{"compound": "Ga₈Cu₃Lu₃(011)", "space_group": "Immm", "method": "r²SCAN", "specific surface energy [J/m2]": 1.2}
{"compound": "Ba8AuTa7O16N8", "space_group": "P4mm", "system": "(110) surface", "method": "r²SCAN", "remark": "may be polar", "specific surface energy [J/m2]": 1.1}
{"compound": "CoFe₄(103)", "space_group": "I4/mmm", "method": "r²SCAN", "specific surface energy [J/m2]": 2.7}
{"compound": "Cd₂HgTe₃(010)", "space_group": "Cc", "method": "r2SCAN+rVV10", "specific surface energy [J/m2]": 0.3}